Simulation summary

| crystal | system | functional | remark | result |
|---|---|---|---|---|
| bare Cu(111) | C atom (in CO; bonded to O, and to 3 Cu of the surface) of the adsorbed product of the step CCTBA → CO* + C11H10Co2O5* (CCTBA dissociates at its Co-C bond), coverage 1.14 per nm² | r2SCAN ΔSCF on r2SCAN+rVV10 geometries | its lab check passed, but had no case like this; the product may have lower forms | C 1s BE (vs. E_F, one-point calibration to experiment) 285.62 eV |
| AlN(0001) with 75% OH and 25% H2O on the top-layer Al sites | C atom (in C2H3O2; bonded to 3 H and C) of reacted acetic acid (split into C2H3O2 (on Al) and H (on O)), coverage 1.00 × 10¹⁴ cm⁻² | PBEsol ΔSCF on r2SCAN+rVV10 geometries | its lab check passed, but had no case like this; the slab has an unscreened polarization field; the surface is metastable, as it has a lower form; the slab's own field lowers the top's lines by roughly 0.55 eV against the substrate's; other products may be lower | C 1s binding energy (referenced to the vacuum level of the adsorbate-free surface, calibrated to one measured line) 290.00 eV |
| Ir(111) with a quarter monolayer of O adsorbed at fcc hollows in a (2×2) pattern | C atom (bonded to 2 H, N and C; C-N 1.39 Å, C-C 1.51 Å) of intact adsorbed SiH3(NEt2), coverage 0.98 × 10¹⁴ cm⁻² | RPBE ΔSCF on r2SCAN+rVV10 geometries | its lab check passed, but had no case like this; at best metastable, as a reacted form is lower | C 1s BE (vs. E_F, one-point calibration to experiment) 284.84 eV |
| O(2×2)/Ru(0001) surface with hcp-site O at 1/4 ML coverage | C atom (bonded to 2 H, C and Zn; C-C 1.52 Å, C-Zn 1.95 Å) of intact adsorbed ZnEt2, coverage 0.57 × 10¹⁴ cm⁻² | RPBE ΔSCF on r2SCAN+rVV10 geometries | its lab check passed, but had no case like this; at best metastable, as a reacted form is lower | C 1s BE (vs. E_F, one-point calibration to experiment) 283.28 eV |